DFT results

Within GLLB-SC, yttrium scandium indium nitride (YScInN3) (C2/m) (4 GPa) is found to have an effective mass of electrons of 0.50 mₑ.
ordered Ge0.5Si0.5O2 (Pmn21) (+0.8% isotropic strain within the (001) plane) was studied in DFT (PBE), where its effective mass of electrons equals 0.35 mₑ.
SnGe3S2Se2 (Pm) was studied in rev-vdW-DF2, where its effective mass of electrons equals 0.73 mₑ.
Within DFT (PBEsol), cadmium mercury zirconium sulfide (CdHgZr2S6) (R32) (-0.8% isotropic strain within the (0001) plane) is found to have an effective mass of electrons of 0.39 mₑ.
ordered Sn0.5Ge0.5S2 (I-4) (under uniaxial strain of +2.4% in the [100] direction, other dimensions fixed) was studied in DFT (PBEsol), where its effective mass of electrons equals 0.35 mₑ.
lead tin iodide (Pb2SnI6) (P3m1) (+4.5% biaxial strain parallel to (0001), zero out-of-plane strain) was studied in DFT-LDA, where its effective mass of electrons equals 0.39 mₑ.
Within DFT (PBEsol), MgLa2ZrO6 (P21/c) (+1.5% uniaxial strain along [100], other dimensions held) (remark: doubtful) is found to have an effective mass of electrons of 1.51 mₑ.
Within DFT (PBEsol), MnSe2O6 (P21/c) (uniaxial strain ε = -1.5% along [001]) is found to have an effective mass of electrons of 1.70 mₑ.
ordered Hg0.25Zn0.75S (P3m1) was studied in DFT-LDA, where its effective mass of electrons equals 0.10 mₑ.
Within DFT (PBE), Ga5P2As3 (R3m) (-1.5% biaxial strain in the (0001) plane) is found to have an effective mass of electrons of 0.05 mₑ.
Within revPBE, PbGeSSe (Pmc21) (remark: doubtful) is found to have an effective mass of electrons of 0.23 mₑ.
Sr3SnTi2O9 (P4/mmm) was studied in PBE+U, where its effective mass of electrons equals 0.75 mₑ.
indium aluminum nitride (In2AlN3) (P-3m1) (uniaxial strain ε = +2.4% along [11-20]) was studied in GLLB-SC, where its effective mass of electrons equals 0.15 mₑ.
Within vdW-DF, AgLuS2 (R-3m) (remark: doubtful) is found to have an effective mass of electrons of 0.20 mₑ.
pyrite-type ZnSe2 (Pa-3) was studied in DFT (PBEsol) (remark: doubtful: the k-points may have missed a band edge, or a crossing of bands), where its effective mass of electrons equals 0.38 mₑ.
MgZnO2 (C2/m) (-3.6% uniaxial strain along [100]) was studied in PBE+D3, where its effective mass of electrons equals 0.28 mₑ.
Within DFT-LDA, GaAl2BN4 (Cm) is found to have an effective mass of electrons of 0.35 mₑ.
Within r2SCAN meta-GGA, gallium oxide (Ga2O3) (Ia-3) is found to have an effective mass of electrons of 0.25 mₑ. In experiments on Ga2O3 (β, C2/m), the electron mass is 0.28 m_e.
scandium gallium aluminum oxide (ScGaAl2O6) (R3) was studied in DFT (PBEsol), where its effective mass of electrons equals 0.44 mₑ.
Sc2Ge2Te5 (P-3m1) (+3% isotropic strain within the (0001) plane) was studied in rev-vdW-DF2 (remark: doubtful: the result may have an error that comes from the set-up or the analysis), where its effective mass of electrons equals 0.40 mₑ.
Within DFT (PBEsol), Ga2Al2B3As7 (I-4m2) (5 GPa) (remark: doubtful) is found to have an effective mass of electrons of 0.58 mₑ.
rutile TiO2 ([001]–[100] shear strain: +3%) was studied in rev-vdW-DF2 (remark: doubtful: the cell may not be fully relaxed), where its effective mass of electrons equals 0.85 mₑ. In experiments on unstrained TiO2 (anatase, I41/amd), the electron mass is 1 m_e (smallest effective mass, slightly oxygen-deficient).
Within DFT (PBE), ordered SnS1.75Se0.25 (R3m) is found to have an effective mass of electrons of 0.43 mₑ.
SnWO5 (Pm) (+1.5% biaxial strain in the (001) plane) was studied in DFT (PBEsol) (remark: doubtful: the gap is so narrow that the bands may be inverted), where its effective mass of electrons equals 0.46 mₑ.
TiSiO4 (Cmmm) (-0.5% isotropic strain within the (001) plane) was studied in DFT-LDA, where its effective mass of electrons equals 0.82 mₑ.
Within DFT (PBEsol), Li8SiGeO8 (Amm2) (+0.8% uniaxial strain along [010]) is found to have an effective mass of electrons of 0.63 mₑ.
Within DFT (PBEsol), SnSrTi2O6 (P4mm) is found to have an effective mass of electrons of 0.88 mₑ.
Within DFT (PBE), ordered Ta0.25Nb0.75N (Pmm2) (uniaxial strain ε = -1.5% along [010]) (remark: doubtful) is found to have an effective mass of electrons of 0.47 mₑ.
Within PBE+D3(BJ), CsCl-type CsBr (Pm-3m) (1 GPa) is found to have an effective mass of electrons of 0.30 mₑ.
Within DFT (PBEsol), indium gallium aluminum oxide (InGaAl2O6) (R3) is found to have an effective mass of electrons of 0.29 mₑ.
lithium strontium aluminum telluride (Li3SrAlTe4) (P-43m) was studied in DFT (PBE), where its effective mass of electrons equals 0.31 mₑ.
Within DFT (PBE), ordered Hf0.75Zr0.25O2 (P-42m) (-2.25% isotropic strain within the (001) plane) is found to have an effective mass of electrons of 1.05 mₑ.